Task: estimate the DFT (PBEsol) result for a neutral Pt monovacancy in tetragonal Mn₂PtTi [No. 123] (32 atoms per supercell, pure elements as reference).
Answer: formation energy E_f 3.94 eV

Task: estimate the HSE06 hybrid DFT result for a neutral N monovacancy (site 1 of 2) in trigonal Al₂NP [No. 156] (32 atoms per supercell, pure elements as reference) (remark: doubtful: it includes the strain energy of another functional's geometry).
Answer: formation energy E_f 4.64 eV

Q: What does vdW-DF2 give for a neutral Cd monovacancy (next to 1 Se and 3 Te) in monoclinic ordered Cd₀.₆Hg₀.₄Se₀.₄Te₀.₆ [No. 8] (30 atoms per supercell, pure elements as reference) (remark: doubtful: it includes the strain energy of another functional's geometry)?
A: The formation energy E_f is 1.26 eV.

Q: What does optB88-vdW give for a neutral Cu-on-In antisite in Pd4Cu3In2 [C2/m] (36-atom cell, from the pure elements) (remark: doubtful: it includes the strain energy of another functional's geometry)?
A: The formation energy E_f is 0.61 eV.

Q: What does DFT (PBEsol) give for a neutral Se vacancy (site 4 of 6) in Ag3In2GaSe6 [C2] (24-atom cell, from the pure elements)?
A: The formation energy E_f is 2.17 eV.

Q: What does PET-OMat-S (machine-learned potential) give for neutral Al on the Ga site (site 2 of 2) in rhombohedral Al₃As₇Ga₄ [No. 146] (42 atoms per supercell, pure elements as reference)?
A: The formation energy E_f is -0.30 eV.

Q: What does vdW-DF-cx give for the neutral H interstitial in triclinic Br₄InOTa [No. 1] (28 atoms per supercell, pure elements as reference) (remark: doubtful: it includes the strain energy of another functional's geometry)?
A: The formation energy E_f is 0.77 eV.

Task: estimate the SevenNet-l3i5 (machine-learned potential) result for a neutral I-on-Br antisite in Rb2PdI2Br4 [I4/mmm] (36-atom cell, from the pure elements).
Answer: formation energy E_f 0.33 eV

Q: What does DFT (PBEsol) give for a neutral F vacancy (next to 8 F, 2 La, 1 Na and 1 Sr) in NaSrLaF6 [P3] (27-atom cell, from the pure elements)?
A: The formation energy E_f is 6.45 eV.

Task: estimate the MS1 result for neutral Ti on the Rh site in tetragonal Al₂Fe₂IrRhTi₂ [No. 115] (32 atoms per supercell, pure elements as reference) (remark: doubtful: it includes the strain energy of another functional's geometry).
Answer: formation energy E_f 3.81 eV

Task: estimate the r2SCAN+rVV10 result for a neutral Pd interstitial in Y3RhPd2InSn2 [Cm] (27-atom cell, from the pure elements) (remark: doubtful: it includes the strain energy of another functional's geometry).
Answer: formation energy E_f 1.42 eV

Q: What does DFT (PBEsol) give for a neutral Ru vacancy in RuRh2 [I4/mmm] (27-atom cell, Ru-rich)?
A: The formation energy E_f is 2.47 eV.

Q: What does DFT (PBEsol) give for a neutral Ru-on-Zr antisite (8-fold site) in Zr3Ru4Ga [R-3m] (32-atom cell, from the pure elements)?
A: The formation energy E_f is 2.94 eV.

Q: What does DFT (PBEsol) give for a neutral O vacancy (6-fold site) in BaTa2O6 [P4/mmm] (36-atom cell, from the pure elements)?
A: The formation energy E_f is 5.77 eV.

Task: estimate the BLYP result for the neutral H interstitial in rhombohedral BiHf₂NaO₆ [No. 146] (40 atoms per supercell, pure elements as reference) (remark: doubtful: it includes the strain energy of another functional's geometry).
Answer: formation energy E_f 1.85 eV

Q: What does r2SCAN-L give for a neutral As monovacancy (site 3 of 4) in monoclinic AlAs₄Ga₆Sb₃ [No. 8] (42 atoms per supercell, pure elements as reference) (remark: doubtful: it includes the strain energy of another functional's geometry)?
A: The formation energy E_f is 3.25 eV.

Q: What does DFT (PBEsol) give for a neutral Cu monovacancy (site 2 of 2) in tetragonal Cu₄Ni₃ [No. 139] (35-atom host supercell, Ni-rich regime)?
A: The formation energy E_f is 1.54 eV.

Task: estimate the DFT (PBEsol) result for neutral Si on the P site in trigonal Hf₆PSi₂ [No. 157] (54 atoms per supercell, pure elements as reference).
Answer: formation energy E_f 1.12 eV

Task: estimate the optB86b-vdW result for neutral interstitial O in cristobalite-type NOP [No. 24] (48 atoms per supercell, pure elements as reference) (remark: doubtful: it includes the strain energy of another functional's geometry).
Answer: formation energy E_f 1.02 eV

Task: estimate the DFT (PBEsol) result for a neutral Zn monovacancy (4-fold site) in orthorhombic ordered Mg₀.₅Zn₁.₅SiO₄ [No. 44] (28 atoms per supercell, pure elements as reference).
Answer: formation energy E_f 4.81 eV

Q: What does DFT (PBEsol) give for neutral Te on the Pb site (site 7 of 7) in monoclinic Pb₇Se₃Te₄ [No. 8] (42 atoms per supercell, pure elements as reference) (remark: doubtful)?
A: The formation energy E_f is 1.90 eV.

Task: estimate the r2SCAN meta-GGA result for a neutral Mg-on-Au antisite (next to 6 Au and 8 Mg) in Mg4Au3Ge [P4/mmm] (32-atom cell, from the pure elements).
Answer: formation energy E_f 1.00 eV

Q: What does TM give for a neutral Ge monovacancy (site 6 of 6) in monoclinic Ge₇Si₂Sn₃ [No. 5] (36 atoms per supercell, pure elements as reference) (remark: doubtful: it includes the strain energy of another functional's geometry)?
A: The formation energy E_f is 2.49 eV.

Task: estimate the AM05 result for a neutral Ba monovacancy in triclinic BaGa₂Mg₃ [No. 2] (36 atoms per supercell, pure elements as reference) (remark: doubtful: it includes the strain energy of another functional's geometry).
Answer: formation energy E_f 3.59 eV

Task: estimate the r2SCAN+rVV10 result for neutral Pb on the Te site (site 2 of 4) in monoclinic Pb₃Se₂Sn₃Te₄ [No. 8] (36 atoms per supercell, pure elements as reference) (remark: doubtful).
Answer: formation energy E_f 1.78 eV

Task: estimate the HSE06 hybrid DFT result for neutral Ru on the Pd site in tetragonal GaPdRuZr [No. 119] (32 atoms per supercell, pure elements as reference) (remark: doubtful: it includes the strain energy of another functional's geometry).
Answer: formation energy E_f 0.14 eV

Q: What does r2SCAN meta-GGA give for a neutral Pt-on-Mg antisite (10-fold site) in Mg4YPt5 [P4/mmm] (40-atom cell, from the pure elements)?
A: The formation energy E_f is 1.33 eV.

Task: estimate the TM result for a neutral Si vacancy (site 2 of 8) in SnGeSi8 [P1] (30-atom cell, from the pure elements) (remark: doubtful: it includes the strain energy of another functional's geometry).
Answer: formation energy E_f 2.37 eV

Q: What does MACE-MPA-0 (machine-learned potential) give for a neutral O monovacancy in cubic CsO₆Te₂ [No. 227] (36 atoms per supercell, pure elements as reference)?
A: The formation energy E_f is 1.16 eV.

Q: What does HSE06 hybrid DFT give for neutral Cu on the Al site in triclinic ordered CuIn₀.₅Al₀.₅S₀.₅Se₁.₅ [No. 1] (40 atoms per supercell, pure elements as reference) (remark: doubtful: it includes the strain energy of another functional's geometry)?
A: The formation energy E_f is 3.25 eV.

Q: What does r2SCAN+SOC give for neutral Au on the Pd site in cubic AuInPdY [No. 216] (32 atoms per supercell, pure elements as reference) (remark: doubtful: it includes the strain energy of another functional's geometry)?
A: The formation energy E_f is 0.15 eV.

Task: estimate the r2SCAN meta-GGA result for neutral vanadium on the Au site in tetragonal Au₂Nb₂V [No. 139] (25 atoms per supercell, pure elements as reference).
Answer: formation energy E_f 1.17 eV